Simulation summary

Within r2SCAN, C on Ga's site with added H near the interface of Al2O3 on GaN(0001) (interface 1 (Al2O3 on Ga-polar GaN(0001)), 3.3 Å into the GaN) (remark: one site in one model; the passivant doesn't stay bonded at the defect; not checked against measurements) is found to have a binding energy (positive if bound) relative to interstitial H 5.1 Å into the GaN (Fermi level at mid-gap of GaN) of 1.77 eV.